Computed values

crystal; system; theory; remark; result
amorphous SiO2 with 4.1 OH/nm²; "reaction C4H7O2* + H2O → nPrCOOH + OH* at a full inhibitor layer of butanoic acid (bound by nPrCOOH + OH* → C4H7O2* + H2O; 3.4 per nm²), 1.45 nm² cell, gas at 10 Pa"; transition-state theory on rev-vdW-DF2//r2SCAN+rVV10; "r2SCAN+rVV10 missed its lab check on layers' densities and losses; a higher saddle may lie on the way; one patch of a glass that a learned potential made; the loss may only thin the layer; the slab has a lower form"; "log10(net TOF / s⁻¹) at 150 °C, without competing reactions -5.3; log10(net TOF / s⁻¹) at 250 °C, without competing reactions -4.2; log10(net TOF / s⁻¹) at 350 °C, without competing reactions -3.5; log10(net TOF / s⁻¹) at 450 °C, without competing reactions -2.9"
bare (110) face of tungsten; "reaction Hf(NMe2)4 → C8H23HfN4* + H* (by C-H scission; Hf(NMe2)4 = tetrakis(dimethylamido)hafnium) at a full inhibitor layer of acetone (bound by acetone → C3H5O* + ½ H2; 4.7 per nm²), 1.48 nm² cell, gas at 10 Pa"; transition-state theory on optB88-vdW//r2SCAN+rVV10; "not checked against measurements; a product has no bond to the surface, and might desorb; an unconfirmed saddle; assumes that the H is carried off; with estimated vibrations"; "log10(net TOF / s⁻¹) at 150 °C, without competing reactions -17.6; log10(net TOF / s⁻¹) at 250 °C, without competing reactions -15.5; log10(net TOF / s⁻¹) at 350 °C, without competing reactions -14.1"
bare Ru(0001); "reaction Ru(acac)2(CO)2 → Ru(acac)(CO)2* + acac* (Ru(acac)2(CO)2 = bis(acetylacetonato)dicarbonylruthenium) at a full inhibitor layer of acetic acid (bound by AcOH → C2H3O2* + ½ H2; 7.6 per nm²), 1.57 nm² cell, gas at 10 Pa"; transition-state theory on optB88-vdW//r2SCAN+rVV10; "not checked against measurements; a surface atom is drawn up, over an unknown barrier; from a constrained structure, not a true saddle; the final products' energy is unknown; with estimated vibrations"; "log10(net TOF / s⁻¹) at 150 °C, without competing reactions -78.5; log10(net TOF / s⁻¹) at 250 °C, without competing reactions -64.1; log10(net TOF / s⁻¹) at 350 °C, without competing reactions -54.4"
bare Cu(111); "reaction HfCp2Me2 → Hf(C5H5)2Me* + Me* (HfCp2Me2 = bis(cyclopentadienyl)dimethylhafnium) at a full inhibitor layer of pyridine (bound by pyridine → C5H4N* + ½ H2; 4.7 per nm²), less one molecule per cell,, 1.48 nm² cell, gas at 10 Pa"; transition-state theory on optB88-vdW//r2SCAN+rVV10; "not checked against measurements; from a constrained structure, not a true saddle; its electronic state is in doubt; the product can fall back, so it assumes a further step that takes 1 s; with estimated vibrations"; "log10(net TOF / s⁻¹) at 150 °C, without competing reactions -17.5; log10(net TOF / s⁻¹) at 250 °C, without competing reactions -16.9; log10(net TOF / s⁻¹) at 350 °C, without competing reactions -16.4"
bare cubic-phase TaN(100) with a distortion; reaction Ru(dmbd)(CO)3 → Ru(dmbd)(CO)2* + CO* (Ru(dmbd)(CO)3 = tricarbonyl(2,3-dimethylbutadiene)ruthenium), 1.54 nm² cell, gas at 10 Pa; transition-state theory on rev-vdW-DF2//r2SCAN+rVV10; "this method missed its lab check on sticking probabilities; a lower path may exist; a structure isn't fully relaxed; an unconfirmed saddle; includes a rearrangement of the surface; its electronic state is in doubt; the adsorbed molecule has a nearly broken bond; the ideal slab's distortion is peculiar to this cell; the product can fall back, so it assumes a further step that takes 1 s; with estimated vibrations"; "log10(net TOF / s⁻¹) at 150 °C, without competing reactions -1.4; log10(net TOF / s⁻¹) at 250 °C, without competing reactions -1.0; log10(net TOF / s⁻¹) at 350 °C, without competing reactions -0.7; log10(net TOF / s⁻¹) at 450 °C, without competing reactions -0.6"
amorphous HfO2 with 6.7 OH per nm²; "reaction Hf(NMe2)4 → HfC8H24N4(H)* (in which the surface's O-H bond parts, with what it took from the surface in brackets; Hf(NMe2)4 = tetrakis(dimethylamido)hafnium) at a full inhibitor layer of 1-octanethiol (bound by OctSH + OH* → C8H17S* + H2O; 4.2 per nm²), less one molecule per cell,, 1.19 nm² cell, gas at 10 Pa"; transition-state theory on rev-vdW-DF2//r2SCAN+rVV10; "not checked against measurements; from a constrained structure, not a true saddle; one patch of a glass that a learned potential made; the product can fall back, so it assumes a further step that takes 1 s; the top may be a constrained point on the way into the layer; with estimated vibrations"; "log10(net TOF / s⁻¹) at 150 °C, without competing reactions -8.5; log10(net TOF / s⁻¹) at 250 °C, without competing reactions -9.9; log10(net TOF / s⁻¹) at 350 °C, without competing reactions -11.6"
hydroxylated w-ZnO(0001) with 5.6 bridging OH nm⁻²; "reaction O-[C3H9Si]* + Ru(EtCp)2 → O-Ru(EtCp)* + [C3H9Si]EtCp (Ru(EtCp)2 = bis(ethylcyclopentadienyl)ruthenium) at a full inhibitor layer of (dimethylamino)trimethylsilane (bound by SiMe3(NMe2) + H* → SiC3H9* + C2H7N; 2.8 per nm²), 1.44 nm² cell, gas at 10 Pa"; transition-state theory on r2SCAN+rVV10; "not checked against measurements; from a constrained structure, not a true saddle; the final products' energy is unknown; the polar slab has an unscreened field; with estimated vibrations"; "log10(net TOF / s⁻¹) at 150 °C, without competing reactions -65.9; log10(net TOF / s⁻¹) at 250 °C, without competing reactions -53.5; log10(net TOF / s⁻¹) at 350 °C, without competing reactions -45.0"
disordered RuO2 layer on Ru(0001), with 3.8 OH per nm² (a model of ruthenium's native oxide); "reaction MoCl5 → MoCl4* + Cl* at a full inhibitor layer of aniline (bound by aniline + OH* → C6H6N* + H2O; 3.8 per nm²), less one molecule per cell,, 1.57 nm² cell, gas at 10 Pa"; transition-state theory on r2SCAN+rVV10; "not checked against measurements; from a constrained structure, not a true saddle; its electronic state is in doubt; one patch of a glass that a learned potential made; the product can fall back, so it assumes a further step that takes 1 s; with estimated vibrations"; "log10(net TOF / s⁻¹) at 250 °C, without competing reactions 4.1; log10(net TOF / s⁻¹) at 400 °C, without competing reactions 4.1; log10(net TOF / s⁻¹) at 550 °C, without competing reactions 2.2"
amorphous Al2O3 with 7.2 OH/nm²; "reaction [C6H6N]* + GaCl3 → Cl* + [C6H6N]GaCl2 at a full inhibitor layer of aniline (bound by aniline + OH* → C6H6N* + H2O; 4.5 per nm²), 1.11 nm² cell, gas at 10 Pa"; transition-state theory on r2SCAN+rVV10; "not checked against measurements; an unconfirmed saddle; one patch of a glass that a learned potential made; the slab has a lower form; with estimated vibrations"; "log10(net TOF / s⁻¹) at 150 °C, without competing reactions -16.1; log10(net TOF / s⁻¹) at 250 °C, without competing reactions -13.4; log10(net TOF / s⁻¹) at 350 °C, without competing reactions -11.6"
bare (110) face of molybdenum; "reaction MoF6 → MoF4* + F* + F* at a full inhibitor layer of bis(dimethylamino)dimethylsilane (bound by SiMe2(NMe2)2 → SiC6H17N2* + ½ H2; 2.0 per nm²), 1.54 nm² cell, gas at 10 Pa"; transition-state theory on rev-vdW-DF2//r2SCAN+rVV10; "not checked against measurements; an upper limit; its electronic state is in doubt; the adsorbed precursor is ionized, so this holds only at about one per cell; the inhibitors move aside, over an unknown barrier; with estimated vibrations"; "log10(net TOF / s⁻¹) at 250 °C, without competing reactions 4.2; log10(net TOF / s⁻¹) at 400 °C, without competing reactions 4.1; log10(net TOF / s⁻¹) at 550 °C, without competing reactions 4.1"
clean TiN(100) surface; "reaction MoCl5 → MoCl4* + Cl* at a full inhibitor layer of pentanenitrile (bound by BuCN → C5H8N* + ½ H2; 2.8 per nm²), less one molecule per cell,, 1.78 nm² cell, gas at 10 Pa"; transition-state theory on r2SCAN+rVV10; "not checked against measurements; an unconfirmed saddle; its electronic state is in doubt; the product can fall back, so it assumes a further step that takes 1 s; with estimated vibrations"; "log10(net TOF / s⁻¹) at 250 °C, without competing reactions 1.2; log10(net TOF / s⁻¹) at 400 °C, without competing reactions 1.0; log10(net TOF / s⁻¹) at 550 °C, without competing reactions 1.0"
amorphous MoO3 with 4.1 OH per nm² (a model of molybdenum's native oxide); "reaction [C4H9O3P]H* + MoCl5 → [C4H9O3P]MoCl4* + HCl at a full inhibitor layer of butylphosphonic acid (bound by BuPO3H2 + OH* → PC4H10O3* + H2O; 3.4 per nm²), 1.46 nm² cell, gas at 10 Pa"; transition-state theory on optB88-vdW//r2SCAN+rVV10; "not checked against measurements; a chelated product may be lower; from a constrained structure, not a true saddle; one patch of a glass that a learned potential made; the products lie above the transition state; the separated products may be too high; with estimated vibrations"; "log10(net TOF / s⁻¹) at 250 °C, without competing reactions 1.4; log10(net TOF / s⁻¹) at 400 °C, without competing reactions 1.4; log10(net TOF / s⁻¹) at 550 °C, without competing reactions 1.4"
amorphous Si3N4 with 4.3 NH2 and 4.3 NH per nm²; "reaction N-[C6H12BO2]* + HfCl4 → N-HfCl3* + [C6H12BO2]Cl at a full inhibitor layer of pinacolborane (bound by HBpin + H* → BC6H12O2* + H2; 1.7 per nm²), less one molecule per cell,, 1.16 nm² cell, gas at 10 Pa"; transition-state theory on HSE06-D3(BJ)//r2SCAN+rVV10; "not checked against measurements; its edge-sharing tetrahedra may be unusually reactive; one patch of a glass that a learned potential made; the slab has a lower form; with estimated vibrations"; "log10(net TOF / s⁻¹) at 150 °C, without competing reactions -15.7; log10(net TOF / s⁻¹) at 250 °C, without competing reactions -10.2; log10(net TOF / s⁻¹) at 350 °C, without competing reactions -6.4"